DFT results

formula	symmetry	case	method	remark	result
ScCu2	I4/mmm, no. 139	r2SCAN lattice parameters and atomic positions	DFT (r2SCAN)	-	Sharvin conductance per unit area through the (001) plane 0.470 ×10¹⁵ S/m²; Sharvin conductance per unit area through the (100) plane 0.533 ×10¹⁵ S/m²; Sharvin conductance per unit area through the (110) plane 0.573 ×10¹⁵ S/m²; Sharvin conductance per unit area through the (101) plane 0.538 ×10¹⁵ S/m²; Sharvin conductance per unit area through the (111) plane 0.567 ×10¹⁵ S/m²
H interstitial in amorphous In-Ga-Zn-O (In:Ga:Zn = 5:1:6)	-	162-atom supercell, sample 4	DD-PBE0 + transition-state theory with r2SCAN prefactors	a learned potential made the glass; the activation energy is too high, to judge by measurements	log₁₀(D / cm² s⁻¹) in charge state +1 at 100 °C -15.2; log₁₀(D / cm² s⁻¹) in charge state +1 at 200 °C -12.3; log₁₀(D / cm² s⁻¹) in charge state +1 at 300 °C -10.4; log₁₀(D / cm² s⁻¹) in charge state +1 at 400 °C -9.1
pair of neutral Ge and Zr atoms in vacuum	-	zero of energy at infinitely separated atoms, lowest electronic state obtained	scalar-relativistic CCSD(T)	not checked against measurements	interatomic potential energy U(r) at r = 0.9 Å 230.8 eV; interatomic potential energy U(r) at r = 1 Å 149.9 eV; interatomic potential energy U(r) at r = 1.1 Å 98.22 eV; interatomic potential energy U(r) at r = 1.2 Å 64.49 eV; interatomic potential energy U(r) at r = 1.3 Å 42.16 eV; interatomic potential energy U(r) at r = 1.5 Å 17.32 eV
gallium monoarsenide (GaAs)	-	V_Ga center, charge 0, spin 3/2, about C3v symmetry, nucleus: As with 4 Ga at 2.45 to 2.47 Å, 6.9 Å from the atom with the most spin, mean of 6 alike	r2SCAN on HSE06 geometries	-	eQV_zz/h at the ⁷⁵As nucleus 13.3 MHz; Voronoi atomic spin population ρ 0.046 electrons
CI + H⁺ + 2e⁻ channel in the electron ionization of gas-phase CHI	-	-	PBE0-D3(BJ)//ωB97X-D3(BJ)	a ground state's spin is unsure	thermochemical threshold at 0 K 16.98 eV
vacancy-compensated Fe-doped Hf0.5Zr0.5O2 (monoclinic, P21/c) with 6.25% Fe on cation sites and 1.56% vacancies on O sites	-	stress-free, Hf15Zr15Fe2O63 SQS supercell, one configuration	DFT-LDA	not checked against measurements	relative energy (polar Pca2_1 phase = 0) -45.8 meV per formula unit
tetragonal (P42/nmc) phase of Hf0.5Zr0.5O2 doped with Ho on 6.25% of cation sites, with 1.56% of the O sites vacant for charge compensation	-	stress-free, Hf15Zr15Ho2O63 SQS supercell, one configuration	DFT-LDA	not checked against measurements	shortest cell edge in the pseudocubic setting 5.032 angstrom; pseudocubic lattice parameter bpc, with apc ≤ bpc ≤ cpc 5.043 angstrom; longest pseudocubic lattice parameter 5.088 angstrom
gas-phase reaction HfCl4 + SiF(OH)(OSiH3)2 → Hf(OSiF(OSiH3)2)Cl3 + HCl	-	second reactant: a molecular model of a silanol beside a fluoride; surface modeled: silica	PBE0-D3(BJ)//ωB97X-D3(BJ)	not checked against measurements	enthalpy change of the reaction at 298 K -8.0 kJ/mol
gas-phase dissociative electron attachment e⁻ + SiMeBr3 → SiMeBr2⁻ + Br	-	-	CCSD(T)//ωB97X-D3(BJ)	not checked against measurements	thermochemical threshold at 0 K 1.50 eV
cleavage of CH2C* into CH2* and adsorbed carbon on θ-CuAl2(001) terminated by Al	-	-	optB88-vdW//rev-vdW-DF2	not checked against measurements	ΔE_rxn (species adsorbed separately) -0.18 eV
amorphous MoO3 with 4.1 OH/nm² (model of the native oxide on Mo)	-	tetrakis(tert-butoxo)hafnium adsorbed, 1.46 nm² periodic slab model	transition-state theory on HSE06-D3(BJ)//r2SCAN+rVV10	not checked against measurements; one patch of a glass that a learned potential made	150 °C rate constant for desorption as the intact molecule, as log10(k/s⁻¹) 11.5
amorphous TiO2 surface with an OH density of 4.1 nm⁻²	-	reaction O-H* + HfI4 → O-HfI3* + HI, 1.46 nm² supercell, gas pressure 10 Pa	transition-state theory on r2SCAN+rVV10	this method missed its lab check on sticking probabilities; one patch of a glass that a learned potential made	lg(r_net / s⁻¹) per site, competing pathways excluded, T = 150 °C 4.0; lg(r_net / s⁻¹) per site, competing pathways excluded, T = 250 °C 3.9; lg(r_net / s⁻¹) per site, competing pathways excluded, T = 350 °C 3.9; lg(r_net / s⁻¹) per site, competing pathways excluded, T = 450 °C 3.9
HNMe2 adsorbed on α-cristobalite SiO2(101) with 4.9 single silanols per nm²	-	coverage 0.61 per nm², intact	HSE06-D3//r2SCAN+rVV10	the same calculation in r2SCAN+rVV10 missed its lab check	adsorption energy, negative when adsorption is favourable -0.87 eV
monoclinic zirconium(IV) oxide	-	Zn_i center, optimal growth conditions for doping, Zn at 0 eV on a chemical-potential scale where the pure element is 0	r2SCAN with HSE06 band edges	a lower state may be missing; not checked against measurements	energy of formation for net charge +2 with the electron chemical potential at the VBM -3.84 eV; energy of formation for net charge +1 with the electron chemical potential at the VBM 0.55 eV; energy of formation for net charge 0 with the electron chemical potential at the VBM 4.34 eV; defect formation energy at mid-gap 1.37 eV
LaPtIn	P-62m	r2SCAN structure	r2SCAN + SOC + Boltzmann transport with a constant mean free path	the same calculation in r2SCAN missed its lab check	295 K ordinary Hall coeff. (low field, B along a, − for electrons, + for holes) 2.03 ×10⁻¹⁰ m³/C; ordinary weak-field Hall coefficient at 295 K with the field along the c axis (negative for electron-like carriers) 6.73 ×10⁻¹⁰ m³/C; orientationally averaged weak-field ordinary Hall coefficient at 295 K 3.59 ×10⁻¹⁰ m³/C
nickel monoaluminide (NiAl)	Pm-3m, no. 221	Ar trapped at a vacancy of Al	r2SCAN+rVV10 on rescaled r2SCAN geometries	not checked against measurements; the small cell strains the interstitial, raising its energy; the lone vacancy reconstructs, with one Ni atom moved from its own site to a site of Al	log10 of the vacancy-to-host-atom ratio at which half of the argon is trapped at 100 °C -74.6; log10 of the vacancy-to-host-atom ratio at which half of the argon is trapped at 400 °C -40.8; log10 of the vacancy-to-host-atom ratio at which half of the argon is trapped at 800 °C -25.2